Simulation summary

amorphous In-Zn oxide (In:Zn = 5:1), O atom (bonded to 3 In and 1 Zn; 2.99 Å from the defect) at an O vacancy holding one H (charge +1; as H on metal; the missing O was bonded to 4 In; nearest metals In at 2.0 Å, In at 2.4 Å, In at 2.5 Å, In at 2.7 Å and Zn at 3.1 Å) by r2SCAN meta-GGA (remark: not checked against measurements; a learned potential made the glass; without the cell's charged background, about 0.2 eV higher per unit of positive charge; with the core hole its sign may differ) -> initial-state O 1s core-level shift (CLS) from the mean O binding energy in the defect-free film 0.21 eV, O 1s binding energy shift without final-state effects, relative to the same atom in the absence of the defect 0.17 eV
amorphous In-Ga-Zn-O (In:Ga:Zn = 2:1:1), O atom (bonded to 1 In and 2 Ga; 3.51 Å from the defect) at an O vacancy with one H 2.3 Å away (charge -1; as H on metal; the missing O was bonded to 1 In and 2 Ga; the metals nearest to the vacant site are Ga at 1.7 Å, In at 1.7 Å, Ga at 2.2 Å, Zn at 3.2 Å and In at 3.2 Å) by r2SCAN meta-GGA (remark: not checked against measurements; a learned potential made the glass; it may ionize in a larger cell; metals trap two of the electrons, and in HSE06 such forms are almost never as stable as charge +1; without the cell's charged background, about 0.2 eV higher per unit of positive charge; with the core hole its sign may differ) -> initial-state O 1s core-level shift (CLS) from the mean O binding energy in the defect-free film 0.16 eV, O 1s binding energy shift without final-state effects, relative to the same atom in the absence of the defect 0.02 eV
amorphous In-Ga-Zn oxide (In:Ga:Zn = 2:1:2), O atom (bonded to 1 In, 1 Ga and 2 Zn; 3.17 Å from the defect) at an O vacancy with one H 2.3 Å away (charge -1; as H on metal; the missing O was bonded to 2 In and 1 Zn; the metals nearest to the vacant site are In at 1.6 Å, In at 1.8 Å, Zn at 2.3 Å, Zn at 2.8 Å and Zn at 3.3 Å) by r2SCAN meta-GGA (remark: not checked against measurements; a learned potential made the glass; metals trap two of the electrons, and in HSE06 such forms are almost never as stable as charge +1; without the cell's charged background, about 0.2 eV higher per unit of positive charge; with the core hole its sign may differ) -> initial-state O 1s core-level shift (CLS) from the mean O binding energy in the defect-free film 0.69 eV, O 1s binding energy shift without final-state effects, relative to the same atom in the absence of the defect 0.20 eV
amorphous Ga-Zn oxide (Ga:Zn = 2:1), O atom (bonded to 2 Ga and 1 Zn; 3.47 Å from the defect) at interstitial H (charge +1; as a hydroxyl; nearest metals Ga at 2.4 Å, Zn at 2.4 Å, Ga at 2.6 Å, Ga at 3.1 Å and Ga at 3.3 Å) by r2SCAN meta-GGA (remark: not checked against measurements; a learned potential made the glass; without the cell's charged background, about 0.2 eV higher per unit of positive charge; with the core hole its sign may differ) -> initial-state O 1s core-level shift (CLS) from the mean O binding energy in the defect-free film -0.11 eV, O 1s binding energy shift without final-state effects, relative to the same atom in the absence of the defect 0.09 eV
amorphous In-Ga-Zn-O (In:Ga:Zn = 1:3:2), O atom (bonded to 3 Ga; 2.83 Å from the defect) at an O vacancy holding one H (charge -1; as H on metal; the missing O was bonded to 2 Ga and 1 Zn; nearest metals Ga at 1.5 Å, Ga at 1.7 Å, Zn at 2.3 Å, Ga at 3.2 Å and Ga at 3.3 Å) by r2SCAN meta-GGA (remark: not checked against measurements; a learned potential made the glass; metals trap two of the electrons, and in HSE06 such forms are almost never as stable as charge +1; without the cell's charged background, about 0.2 eV higher per unit of positive charge; with the core hole its sign may differ) -> initial-state O 1s core-level shift (CLS) from the mean O binding energy in the defect-free film 0.51 eV, O 1s binding energy shift without final-state effects, relative to the same atom in the absence of the defect -0.04 eV
amorphous gallium zinc oxide with an atomic Ga:Zn ratio of 1:2, O atom (bonded to 1 Ga and 2 Zn; 1.89 Å from the defect) at interstitial H (charge +1; as a hydroxyl; nearest metals Ga at 2.5 Å, Zn at 2.5 Å, Zn at 2.8 Å, Ga at 3.0 Å and Zn at 3.3 Å) by r2SCAN meta-GGA (remark: not checked against measurements; a learned potential made the glass; includes a lasting rearrangement of the glass; without the cell's charged background, about 0.2 eV higher per unit of positive charge; with the core hole its sign may differ) -> initial-state O 1s core-level shift (CLS) from the mean O binding energy in the defect-free film 0.03 eV, O 1s binding energy shift without final-state effects, relative to the same atom in the absence of the defect 0.43 eV
low-density amorphous InGaZnO<sub>4</sub> (5.24 g/cm³), O atom (bonded to 3 Ga; 3.04 Å from the defect) at an O vacancy with one H 3.9 Å away (charge -1; as H on metal; the missing O was bonded to 2 In and 1 Ga; the metals nearest to the vacant site are In at 1.6 Å, In at 2.0 Å, In at 2.9 Å, In at 3.5 Å and Ga at 3.5 Å) by r2SCAN meta-GGA (remark: not checked against measurements; a learned potential made the glass; metals trap two of the electrons, and in HSE06 such forms are almost never as stable as charge +1; without the cell's charged background, about 0.2 eV higher per unit of positive charge; with the core hole its sign may differ) -> initial-state O 1s core-level shift (CLS) from the mean O binding energy in the defect-free film 0.77 eV, O 1s binding energy shift without final-state effects, relative to the same atom in the absence of the defect 0.14 eV
amorphous gallium zinc oxide with an atomic Ga:Zn ratio of 1:5, O atom (bonded to 4 Zn; 3.84 Å from the defect) at interstitial H (charge -1; as a hydroxyl; nearest metals Ga at 2.4 Å, Zn at 2.4 Å, Zn at 2.8 Å, Zn at 3.0 Å and Zn at 3.1 Å) by r2SCAN meta-GGA (remark: not checked against measurements; a learned potential made the glass; metals trap two of the electrons, and in HSE06 such forms are almost never as stable as charge +1; includes a lasting rearrangement of the glass; without the cell's charged background, about 0.2 eV higher per unit of positive charge; with the core hole its sign may differ) -> initial-state O 1s core-level shift (CLS) from the mean O binding energy in the defect-free film 0.20 eV, O 1s binding energy shift without final-state effects, relative to the same atom in the absence of the defect -0.06 eV